1. Al₁₀CuCoW₄ (space group Pmmm, no. 47), Ge incorporated on the Al sublattice (Ge_{Al}) (next to 6 Al, 1 Co, 1 Cu and 4 W), x_Ge = 10%: AM05 density of states within about 0.4 eV of the Fermi level 0.433 states/eV per atom, spin polarisation near the Fermi level -34.32 %, net spin moment of the cell 1.228 μB, largest spin moment on one atom 1.085 μB
2. PtNi₅PdGe₄ (space group P3m1, no. 156), In incorporated on the Ge sublattice (In_{Ge}) (8-fold site), 1/12 substitution: HSE12s density of states within about 0.4 eV of the Fermi level 0.312 states/eV per atom
3. SnCdS₂ (space group P4/mmm, no. 123), neutral S antisite on the Sn site (S_{Sn}), supercell of 32 atoms: r2SCAN density of states within about 0.4 eV of the Fermi level 0.204 states/eV per atom
4. Mg14CuAl (space group P-6m2), neutral Al-on-Mg antisite (next to 1 Al, 1 Cu and 10 Mg), 48-atom cell: SG4 density of states within about 0.4 eV of the Fermi level 0.363 states/eV per atom
5. CaBaSb (space group P4/nmm, no. 129), neutral missing Sb atom (v_{Sb}), supercell of 24 atoms: r2SCAN density of states within about 0.4 eV of the Fermi level 1.146 states/eV per atom
6. Al₄Pt₇Ni (space group Pm, no. 6): PBEsol density of states within about 0.4 eV of the Fermi level 0.426 states/eV per atom, energy of mixing from Ni2Al and Pt2Al in the Pnma structure -10.72 meV/atom
7. NbTiC (space group R3m, no. 160), neutral Ti self-interstitial (Tiᵢ), supercell of 24 atoms: vdW-DF-C09 density of states within about 0.4 eV of the Fermi level 0.629 states/eV per atom
8. Ga₂PdY₃Mg₃ (space group P31m, no. 157), Ca incorporated on the Y sublattice (Ca_{Y}), 1/9 substitution: r2SCAN+D3(BJ)-ATM density of states within about 0.4 eV of the Fermi level 0.688 states/eV per atom
9. Sr3SbO6 (space group R-3), Ta substituting for Sr (site 1 of 2), 1 in 12: AM05 density of states within about 0.4 eV of the Fermi level 0.450 states/eV per atom
10. SnInCu (space group R-3m, no. 166): r2SCAN+rVV10+SOC density of states within about 0.4 eV of the Fermi level 0.352 states/eV per atom
11. CoCr₅Mn₃ (space group Imm2, no. 44): r2SCAN (remark: doubtful) density of states within about 0.4 eV of the Fermi level 0.722 states/eV per atom, spin polarisation near the Fermi level -6.66 %, largest spin moment on one atom 3.413 μB
12. ZrTi2TaGe2 (space group P4mm): HSE06 density of states within about 0.4 eV of the Fermi level 0.543 states/eV per atom
13. Al₇Ti (space group Fm-3m, no. 225): TASK density of states within about 0.4 eV of the Fermi level 0.509 states/eV per atom
14. Ni₃RuV₃Si₅ (space group R3m, no. 160), Ta incorporated on the vanadium sublattice (Ta_{V}) (site 2 of 3), 1/9 substitution: r2SCAN density of states within about 0.4 eV of the Fermi level 0.449 states/eV per atom, spin polarisation near the Fermi level 5.50 %, net spin moment of the cell 6.28 μB, largest spin moment on one atom 1.005 μB
15. Sn₃PtRh₂La₃ (space group P31m, no. 157), neutral missing Sn atom (v_{Sn}), supercell of 27 atoms: HSE06 density of states within about 0.4 eV of the Fermi level 0.431 states/eV per atom
16. Ga₅PtRh₄ (space group P4/mmm, no. 123): PBEsol density of states within about 0.4 eV of the Fermi level 0.350 states/eV per atom